First-principles data

Crystal & Symmetry & System & Method & Adsorption energy of CO by RPBE [eV] \\
\hline
CaIrB(010) surface & Cmce & slab: large & RPBE & -1.829 \\